Calculated properties

* Pt growth on Pt(111) by thermal ALD with alternating pulses of Pt(acac)2 and (CH3)2NNH2, doses: 10 Pa for 2 s then 100 Pa for 10 s, with 5 s purges, acac: acetylacetonate: a mean-field microkinetic model on optB88-vdW//rev-vdW-DF2 (worse than guessing on published processes) (remark: this model missed its lab check; the model has no sink for the precursor's carbon, so any that stays limits growth; no growth of Pt, with solid C favoured; that may be false, as this functional puts deposition too far uphill) net Pt growth per cycle at 100 °C 0.00 atoms/nm², net Pt growth per cycle at 200 °C 0.00 atoms/nm²